gaseous SiH3(CF3), name: (trifluoromethyl)silane; ωB97M-V//ωB97X-D3(BJ) (remark: not checked against measurements; the ion is at best metastable); adiabatic ionization energy 10.82 eV; anion vertical detachment energy 1.31 eV
As substituting for N at the 180° domain wall on (11-20) in wurtzite AlN, armchair inversion domain boundary, supercell charge 0, wall cross-section 107 Å² per defect, wall advancing without bending; r2SCAN on r2SCAN+rVV10 geometries (remark: not checked against measurements); barrier for the wall to step through the defect (easier direction) 1.810 eV; barrier for the wall to step through the defect (harder direction) 1.810 eV; highest overall climb for the wall to pass the defect (easier direction) 2.254 eV; highest overall climb for the wall to pass the defect (harder direction) 2.254 eV; barrier for the same area of wall without the defect 2.048 eV
gas-phase dissociation AlH(OMe) → AlH + OCH3; CCSD(T)//ωB97X-D3(BJ) (remark: not checked against measurements); bond dissociation energy at 0 K 3.45 eV
LaRhIn5 [P4/mmm], r2SCAN structure; r2SCAN + spin-orbit coupling + Boltzmann transport with a constant relaxation time (remark: the same calculation in r2SCAN missed its lab check on Hall coefficients for a constant mean free path); ordinary weak-field Hall coefficient at 295 K (negative if electron-like) (field along a) 1.93 ×10⁻¹⁰ m³/C; ordinary weak-field Hall coefficient at 295 K (negative if electron-like) (field along c) -3.88 ×10⁻¹⁰ m³/C; ordinary weak-field Hall coefficient at 295 K (negative if electron-like) (averaged over directions) -0.007 ×10⁻¹⁰ m³/C
the reaction AlFI2* → AlFI* + I* on Al-terminated γ-TiAl(110); RPBE//rev-vdW-DF2 (remark: this method puts whole depositions too far uphill); reaction energy (each species adsorbed separately) 0.09 eV
gas-phase dissociation LaH(vinyl)2 → La(vinyl)2 + H; CCSD(T)//ωB97X-D3(BJ) (remark: not checked against measurements); bond dissociation energy at 0 K 2.94 eV
the reaction Co(CH2CHCH)* → Co* + CH2CHCH* on Al/Co-terminated CoAl(110); harmonic transition-state theory on r2SCAN+rVV10//rev-vdW-DF2 (remark: the same calculation in rev-vdW-DF2 missed its lab check on barriers; the energy of spin polarization is rev-vdW-DF2's; the program warned about an electronic state; may be too high, as its change with spin is borrowed; the slab's lower magnetic state isn't used); log10 of the forward rate constant in s⁻¹ (200 °C) 8.8; log10 of the forward rate constant in s⁻¹ (300 °C) 9.4; log10 of the forward rate constant in s⁻¹ (400 °C) 9.9; log10 of the backward rate constant in s⁻¹ (300 °C, per site at unit coverages) 9.2
NiSi2 [Fm-3m], P migration by the vacancy mechanism, path: the lowest for long-range travel, on Si's site, paired with a vacancy of Si; RPBE (remark: not checked against measurements); lowest principal value of the saddle's elastic dipole less the ground state's orientation average (positive if it expands the crystal) 0.7 eV; middle principal value of the saddle's elastic dipole less the ground state's orientation average (positive if it expands the crystal) 1.7 eV; highest principal value of the saddle's elastic dipole less the ground state's orientation average (positive if it expands the crystal) 4.1 eV
gaseous SiH3(NSi2H6), name: trisilylamine (TSA); ωB97M-V//ωB97X-D3(BJ) (remark: not checked against measurements); vertical ionization energy 9.73 eV; adiabatic ionization energy 9.14 eV
low-density amorphous InGaZnO4 (4.75 g/cm³), O atom (bonded to 1 In and 2 Ga; 3.71 Å from the defect) at an O vacancy holding one H (charge -1; as H on metal; the missing O was bonded to 1 In, 1 Ga and 1 Zn; nearest metals In at 1.7 Å, Zn at 1.8 Å, Ga at 2.3 Å, In at 3.7 Å and In at 4.2 Å); r2SCAN (remark: such values missed their lab check; a learned potential made the glass; metals trap two of the electrons, and in HSE06 such forms are almost never as stable as charge +1); quadrupole coupling C_Q of ¹⁷O 3.77 MHz; field-gradient asymmetry η 0.17
bare Mo(110), Ti atom (bonded to 4 Cl, and to 2 Mo of the surface) of intact adsorbed TiCl4, coverage 0.89 per nm²; r2SCAN ΔSCF on r2SCAN+rVV10 geometries (remark: not checked against measurements; partly dissociated, with a bond stretched by over 18%; at best metastable, as a reacted form is lower; less sure for a transition metal in a compound); core-level Ti 2p3/2 binding-energy shift (relative to Ti bonded to 4 Cl in gaseous TiCl4, after adding the adsorbate-free surface's work function) -6.18 eV; initial-state part of the Ti 2p3/2 shift (relative to Ti bonded to 4 Cl in gaseous TiCl4, after adding the adsorbate-free surface's work function) -2.37 eV; final-state (screening) part of the Ti 2p3/2 shift (relative to Ti bonded to 4 Cl in gaseous TiCl4, after adding the adsorbate-free surface's work function) -3.81 eV
rutile SnO2, Mo_{i} center; HSE06 (remark: a lower state may be missing; less sure for a partly filled d or f shell; an unsure finite-size correction; the host's gap may be too narrow; the guest may have taken a host atom's site; this method missed its lab check); transition level above valence band (+6/+5) 0.31 eV; transition level below conduction band (+6/+5) 2.55 eV